Calculated properties

amorphous MoO3 with 4.1 OH per nm² (a model of molybdenum's native oxide), reaction Mo(NMe2)4 → Mo(NMe2)3* + NMe2* (with one of the surface's O pulled off it and onto the Mo; Mo(NMe2)4 = tetrakis(dimethylamido)molybdenum), 1.46 nm² cell
functional: r2SCAN+rVV10
remark: this method missed its lab check on barriers; from a constrained structure, not a true saddle; its electronic state is in doubt; one patch of a glass that a learned potential made
reaction barrier from the adsorbed state: 2.03 eV
transition-state energy relative to the separated reactants: -1.53 eV

SiH₂OH* → SiH₂* + OH* on Ru(101̄1)
functional: r2SCAN+rVV10//rev-vdW-DF2
remark: the same calculation in rev-vdW-DF2 missed its lab check; the barrier may be far too high, as the path may not begin at the reactant's lowest pose; no saddle, as the path falls straight to the products
Ea along the proposed path (from the adsorbed reactant): 1.03 eV

interstitially incorporated Al in amorphous HfSiO₄, charge +1 e, most stable site in each amorphous cell, cell-averaged
functional: r2SCAN
remark: a learned potential made the glass
Bader charge of Al: 2.58 e
total spin moment of the cell: 0 μ_B

dissociation of adsorbed SiH₂I₂ into adsorbed SiHI₂ and an adsorbed H atom on Ni-terminated δ-Ni₂Si(100) (axes b < a < c)
functional: rev-vdW-DF2
remark: it probably has a faster way to split
Si-H separation at the saddle point for the dissociating bond: 1.87 Å
imaginary frequency of the transition state (magnitude, rigid slab): 13 cm⁻¹
net Bader charge on the adsorbate in the activated complex: 0.00 e
zero-point energy contribution to the forward activation barrier: -0.06 eV